Within optB88-vdW, a neutral Se vacancy (site 2 of 4) in InGa7Se4S4 in Pm (32-atom cell) is found to have a computed maximum gap around the Fermi energy of 0.405 eV and a computed highest occupied to lowest unoccupied eigenvalue gap of 0.405 eV.
Sn substituting for In in LiInPb2O6 in R3 (1 in 4) was studied in HSE (remark: doubtful: it includes the strain energy of another functional's geometry), where its substitution energy E_sub equals -0.64 eV.
Within GGA-PBEsol, Re at the Ta position in L12 TaRh3 in No. 221 (1 of 8 replaced) is found to have an electronic DOS in a window of about ±0.4 eV centered on the Fermi energy of 0.608 states/eV per atom.
Within PET-OMAD-S (machine-learned potential), a neutral vacant Ca site (site 1 of 2) in Ca3Pd2As4 in No. 12 (36-atom cell, chemical potentials of the pure elements) is found to have an E_form of 3.43 eV.
Within AM05, In at the Sb position in Y5Sb3 in No. 193 (1 of 12 replaced) is found to have an electronic DOS in a window of about ±0.4 eV centered on the Fermi energy of 0.804 states/eV per atom.
Within r²SCAN, a Pd2Au3CuSn6(110) slab in No. 12 (4.1 Å thick) is found to have a nearest-neighbor distance averaged over all atoms of 2.673 Å, a film thickness measured between the outermost atomic centers of 3.607 Å and a shortest interatomic contact of 2.644 Å.
Ga substituting for Si in BaZnSi in P63/mmc (25% Ga) was studied in v2-sregTM, where its electronic DOS in a window of about ±0.4 eV centered on the Fermi energy equals 0.510 states/eV per atom.
Au substituting for Hg in MgHgZnS3 in C2 (1 in 5) was studied in GW (G0W0 from r2SCAN), where its computed maximum gap around the Fermi energy equals 0.990 eV.